First-principles data

1. ZrO₂ (zirconium oxide) in C2/m, no. 12: r2SCAN formation energy -3.7 eV per atom [experiment: ZrO2 (baddeleyite, P21/c): formation enthalpy = -1097.5 kJ/mol (298 K)]
2. Hf3S2SeTe3 in P31m, sheet, 1 layer: rVV10 (remark: doubtful) work function 4.8 eV
3. Zr₂AgIn in P4/mmm, no. 123: r2SCAN+rVV10 calculated band gap 0.0 eV
4. La₂RhAl₄Ge₂(100) slab in I4/mmm, no. 139, 8.5 Å thick layer: r2SCAN density of states within about 0.2 eV of the Fermi level 0.478 states/eV per atom